* rutile TiO2, sodium interstitial: HSE06 hybrid DFT Na–O nearest-neighbour bond length for charge +1 1.98 Å, Na–O nearest-neighbour bond length for charge 0 1.98 Å
* paratellurite (TeO2), sodium atom occupying a tellurium lattice site: HSE06 hybrid DFT Na–O nearest-neighbour bond length for charge +1 2.25 Å, sodium displacement from the lattice site in the +1 charge state 0.30 Å, Na–O nearest-neighbour bond length for charge -1 2.24 Å, sodium displacement from the lattice site in the -1 charge state 0.21 Å, Na–O nearest-neighbour bond length for charge -3 2.24 Å, sodium displacement from the lattice site in the -3 charge state 0.23 Å